Simulation summary

Calculations on W2CoAl5 [P4/mmm] with AM05 yield a density of electronic states g(E) within roughly 0.2 eV on either side of the Fermi level of 0.437 states/eV per atom, a spin polarization around the Fermi energy of -55.32 % and a max. atomic spin moment ms of 1.245 Bohr magnetons.